Calculated properties

When Ni3TeO6 (P21/c) is calculated with r2SCAN+U, the m_e* (14° from c*) is 0.35 m₀, the electron effective mass along a direction 14° from [100] is 0.39 m₀ and the electron effective mass along the b axis is 0.41 m₀.
We ran DFT (r2SCAN) on IrAmNaH₆ (F4̄3m, #216) and found that its calculated band gap is 0.21 eV.